Computed values

Formula	Space group	Method	Remark	Net magnetic moment [μB/atom]
BaLaCuS₃	No. 62	r²SCAN	-	0.0
LiMnF₄	No. 14	r2SCAN+rVV10	-	0.0
S₃O₃F₁₀	No. 1	r2SCAN+D4	-	0.0
orthorhombic perovskite YbVO₃	-	r2SCAN+U	-	0.2
AlBO₃ (aluminium orthoborate)	No. 14	r²SCAN	-	0.0
SiAsH	No. 156	r²SCAN	-	0.0
LaNi₅Sn	No. 194	r²SCAN	the magnetic order is undecided	0.0
LiFeI₄	No. 82	r2SCAN+rVV10	-	0.0
CaPbLa2O6	P21/c	r²SCAN	-	0.0
Li₂MgSnSe₄	No. 10	r2SCAN+rVV10	-	0.0
LiVF₃	No. 155	r²SCAN	-	0.0
fcc Hg	Fm-3m	r²SCAN	-	0.0
CuGaTeI	No. 156	r2SCAN+rVV10	-	0.0
SiH₂S	No. 12	r2SCAN+rVV10	-	0.0
Ba2YUO6	Fm-3m	r2SCAN+U	-	0.0
K₃BO₃	No. 176	GGA-PBE	-	0.0
Th₂NiTe	No. 62	GGA-PBE	-	0.0
Pr2O3	R-3c	r²SCAN	4f moments left out	0.0
GdC₃	No. 71	r²SCAN	the magnetic order is undecided	0.0
EuTcH₈	No. 126	r²SCAN	-	0.6
NiAc₂TcO₆	No. 14	r2SCAN+U	-	0.0
Hf₂TaTc	No. 99	r2SCAN+rVV10	-	0.0
Ba₃CrSn₂O₉	No. 12	r2SCAN+U	-	0.0
Na3InP2	I-42d	r²SCAN	-	0.0